DFT results

We ran WC on trigonal Ge₂SbGaTe₅ in P3m1 (+1.5% (0001) biaxial strain) (remark: doubtful) and found that its near-Fermi-level density of states (DOS, window half-width ≈ 0.2 eV) is 0.258 states/eV per atom.
We ran TPSS on tetragonal ruthenium nickel silicide (RuNiSi₄) in P4/mmm and found that its near-Fermi-level density of states (DOS, window half-width ≈ 0.2 eV) is 0.352 states/eV per atom.
We ran r²SCAN on monoclinic ordered Zr₀.₂₅Hf₀.₇₅Si in Pm (pressure: 2 GPa) and found that its near-Fermi-level density of states (DOS, window half-width ≈ 0.2 eV) is 0.213 states/eV per atom.
When monoclinic niobium vanadium nitride (Nb₃V₂N₅) in C2/m is calculated with RPBE (remark: not the ground state), the near-Fermi-level density of states (DOS, window half-width ≈ 0.2 eV) is 0.607 states/eV per atom, the spin polarisation of the electronic states near the Fermi level is 29.51 % and the largest local magnetic moment (spin contribution) is 1.067 μ_B.
We ran WC on an atomically thin sheet of rhenium tungsten telluride (ReWTe₄) and found that its near-Fermi-level density of states (DOS, window half-width ≈ 0.2 eV) is 0.323 states/eV per atom.
When tetragonal hafnium titanium molybdenum nitride (Hf₂TiMoN₄) in P4mm (pressure: 3 GPa) is calculated with GGA-PBEsol, the near-Fermi-level density of states (DOS, window half-width ≈ 0.2 eV) is 0.476 states/eV per atom.
We ran LAK on rhombohedral TiTaCSi in R3m and found that its near-Fermi-level density of states (DOS, window half-width ≈ 0.2 eV) is 0.534 states/eV per atom and its average electron speed at the Fermi level is 4.843 10⁵ m/s.
When SnTe in Fm-3m (on the lattice of GeTe) is calculated with WC (remark: doubtful), the near-Fermi-level density of states (DOS, window half-width ≈ 0.2 eV) is 0.114 states/eV per atom.